First-principles data

Task: estimate the LAK result for Sr2RuSnO6 [P4/mbm] (remark: doubtful: it includes the strain energy of another functional's geometry).
Answer: heat of formation -2.3 eV per atom

Task: estimate the PBE result for Y2C2N4O [C2/c, no. 15] (+1% biaxial (001) strain at constant perpendicular cell length) (remark: doubtful).
Answer: m_h* (harmonic average over directions) 1.596 m_e

Task: estimate the GW (G₀W₀@PBE) result for AlBN2 [P-6m2, no. 187].
Answer: calculated bandgap 3.7 eV

Q: What does PBE give for Zn2MgO3 [P63mc, no. 186]?
A: The lattice parameter a is 3.295 Å, the c lattice constant is 15.73 Å, the ρ is 4.560 g/cc and the mean distance to the closest neighbouring atom is 1.998 Å.